## In$_6$Al$_2$N$_5$P$_3$ (space group P1), Ge-for-Al substitution (next to 1 N), substituted fraction x = 1/4
BEEF-vdW results
density of states within about 0.4 eV of the Fermi level: 0.090 states/eV per atom

## Ni$_3$N (space group P6$_3$22), Mg-for-Ni substitution, substituted fraction x = 1/18
r2SCAN results
density of states within about 0.4 eV of the Fermi level: 0.550 states/eV per atom

## LiBaOH (space group P4/nmm), neutral Ba vacancy, 32-atom cell, from the pure elements
MACE-MPA-0 (machine-learned potential) results
defect formation energy: 2.7 eV

## NbCo$_3$ (space group Pmmn)
r2SCAN results
density of states within about 0.2 eV of the Fermi level: 0.919 states/eV per atom
spin polarisation near the Fermi level: -49.11 %
largest spin moment on one atom: 1.025 μB

## D03 Fe$_3$Al, neutral interstitial H, supercell of 32 atoms
BEEF-vdW results
density of states within about 0.4 eV of the Fermi level: 0.917 states/eV per atom
spin polarisation near the Fermi level: -43.57 %
net spin moment of the cell: 48.76 μB
largest spin moment on one atom: 2.448 μB

## Zr$_4$Co$_7$Ge$_3$Si$_3$ (space group R3m), neutral Co monovacancy (12-fold site), 34-atom supercell, elemental reference states
PET-OMat-S (machine-learned potential) results
defect formation energy: 1.6 eV

## SrRuOsO6 (space group P312), (11-20) surface, 10.5 Å film
r2SCAN results
remark: doubtful: it includes the strain energy of another functional's geometry
surface energy: 0.8 J/m²

## SnTe (space group P-3m1), neutral Sn vacancy, 36-atom cell, Te-rich
r2SCAN+SOC results
remark: doubtful: it includes the strain energy of another functional's geometry
defect formation energy: -0.8 eV

## ZrTi$_2$Se$_6$ (space group C2/m)
HSE06+D3(BJ) results
remark: doubtful: it includes the strain energy of another functional's geometry
energy of formation: -1.3 eV per atom

## FeSi2 (space group P4/mmm), (001) surface, 20.4 Å film
LDA results
calculated band gap: 0.0 eV
experiment: bulk FeSi2 (orthorhombic β, Cmce): band gap = 0.85 eV (298 K, direct)

## Os$_2$B$_3$(10$\bar{1}$0) surface (space group P6$_3$/mmc), 10.1 Å slab
LDA results
remark: doubtful: it includes the strain energy of another functional's geometry
surface energy: 2.9 J/m²

## Ba$_4$SnS$_5$ (space group I4/m)
PET-OMat-S (machine-learned potential) results
volume: 32 Å³ per atom